Calculated properties

According to HSE06@PBE, HfZrO4 (No. 4) ((100) in-plane biaxial strain of -1.6%) has a calculated lowest direct bandgap of 5.683 eV. According to r2SCAN meta-GGA, FeVO3 (R3c) has an electronic DOS in a window of about ±0.2 eV centered on the Fermi energy of 0.886 states/eV per atom, an electron spin polarization in an energy window around EF of 11.57 % and a largest local magnetic moment (spin contribution) of 3.875 μ_B. According to SCAN, NbTaW2Mo4 (No. 166) has an electronic DOS in a window of about ±0.2 eV centered on the Fermi energy of 0.447 states/eV per atom. According to DFT (PBEsol), Zr4MoC5 (No. 166) (+2.4% strain applied along the [0001] axis) has a cell volume per atom of 12 Å³/atom. According to r2SCAN meta-GGA, InGa5N6 (No. 156) ((0001) in-plane biaxial strain of -1.5%) has a cell volume per atom of 12 Å³/atom. At the DFT (PBE) level, Au3CuSn4 (No. 164) shows a bulk modulus B0 of 75 GPa. At the PBE+D3(BJ) level, Ga7PAs6 (R3m) shows a hole conductivity effective mass (directional harmonic mean) of 0.071 m_e. At the DFT-LDA level, PbSnSSe (No. 123) (+1% strain applied along the [110] axis) shows a strain energy per atom of 1.133 meV per atom and an axial stress under uniaxial loading (tensile positive) of 1.463 GPa. At the rev-vdW-DF2 level, GePb2C2 (R3m) shows a ρ_calc of 8.882 g/cm^3, an average nearest-neighbor distance of 2.226 Å, a length of lattice vector a of 3.239 Å, a c-axis length of 63.10 Å and an average distance from the Pb site to its first coordination shell of 3.232 Å. According to DFT (PBE), PtNi3Si4 (Pm) (-1.6% biaxial strain in the (001) plane) has an electronic DOS in a window of about ±0.4 eV centered on the Fermi energy of 0.292 states/eV per atom. According to SevenNet-l3i5 (machine-learned potential), InAl4P5 (No. 160) (-1% strain applied along the [0001] axis) has a cell volume per atom of 22 Å³/atom. At the DFT (PBEsol) level, Al3P2As (No. 156) shows a second-order elastic constant C13 of 43.78 GPa, a second-order elastic constant C33 of 157.6 GPa and a second-order elastic constant C44 of 38.32 GPa.